Calculated properties

| Crystal | Symmetry | Case | Method | Remark | Result |
|---|---|---|---|---|---|
| Sc2Pt2Ga(100) surface | Immm | 4.2 Å thick film | HSE | doubtful: it includes the strain energy of another functional's geometry | γ_surf 1.61 J/m² |
| Ti13Mo13Si2C24 | P1 | far pair | LDA | doubtful: the cells may differ in a second way, such as a distortion that only some of them made, so their differences needn't come from the stated change | density of states N(E) averaged over approximately E_F ± 0.4 eV 0.141 states/eV per atom |
| ordered InP0.2As0.2Sb0.6(010) surface | Imm2 | 8.9 Å thick film | LDA | doubtful: it includes the strain energy of another functional's geometry | γ_surf 0.54 J/m² |
| CoPbO6At | P312 | neutral F interstitial, 27-atom cell, from the pure elements | GGA-PBEsol | - | formation energy -0.90 eV |
| ordered Sn0.125Ge0.25Si0.625 | Pmm2 | neutral vacant Si site (Va_{Si}) (next to 2 Ge and 2 Si), 32-atom simulation cell, with respect to the elemental phases | GGA-PBEsol | - | formation energy 2.70 eV |
| Be2H3BO5 | P1 | sheet, 1 layer thick | HSE12s | doubtful | ionisation energy 5.66 eV |
| FeRh4Si2(0001) surface | R-3m | 13.3 Å thick film | SOGGA | - | net magnetization 0.62 Bohr magnetons per atom |
| alpha-Li2IrO3(010) surface | C2/m | 8.4 Å thick film | r²SCAN | - | CBM depth below vacuum 5.29 eV |
| Hf2TlC MAX phase | - | - | MS-PBEl | - | calculated band gap E_g 0.00 eV |
| ordered Sn0.5Ge0.25Si0.25 | I-42d | neutral Ge-on-Sn antisite defect (Ge_{Sn}), cell size N_atoms = 32 | r²SCAN | - | mean radial displacement of the defect's first coordination shell (positive outward) -0.132 Å; maximum host-atom displacement Δr_max 0.137 Å |
| La2Rh4AuAs3 | P-4m2 | - | r²SCAN | - | cell length a 4.242 Å; c-axis lattice parameter 10.51 Å |
| ZrPdGe | P2_1/m | - | r²SCAN | - | cell length a 6.722 Å; b lattice parameter 3.975 Å; c-axis lattice parameter 11.54 Å |